{"formula": "MoCoB", "sg": "Pnma, #62", "xc": "r²SCAN", "D(EF) [per eV per atom]": 0.26}
{"formula": "Y2Au3Zn", "sg": "Fmmm, #69", "xc": "r²SCAN", "D(EF) [per eV per atom]": 0.68}
{"formula": "RhCu5Al6", "sg": "Cmmm", "xc": "r²SCAN", "D(EF) [per eV per atom]": 0.18}
{"formula": "VPdAu", "sg": "I4mm, #107", "xc": "r²SCAN", "D(EF) [per eV per atom]": 0.42}
{"formula": "PaSc2Co2", "sg": "Immm", "xc": "r²SCAN", "D(EF) [per eV per atom]": 0.89}
{"formula": "CoGa3", "sg": "Pnma, #62", "xc": "r²SCAN", "D(EF) [per eV per atom]": 0.42}
{"formula": "ZrTaSb", "sg": "I4/mmm, #139", "xc": "r²SCAN", "D(EF) [per eV per atom]": 0.45}
{"formula": "Sr2Pt4Al3Si", "sg": "P-4m2, #115", "xc": "r²SCAN", "D(EF) [per eV per atom]": 0.46}
{"formula": "Zr2CoPdCu2In2", "sg": "P-4m2, #115", "xc": "r²SCAN", "D(EF) [per eV per atom]": 0.32}
{"formula": "PdAg7", "sg": "Fm-3m, #225", "xc": "r²SCAN", "D(EF) [per eV per atom]": 0.22}
{"formula": "SrAu4Sb", "sg": "F-43m", "xc": "r²SCAN", "D(EF) [per eV per atom]": 0.36}
{"formula": "Mn3Al4Si2", "sg": "C2, #5", "xc": "r²SCAN", "D(EF) [per eV per atom]": 0.42}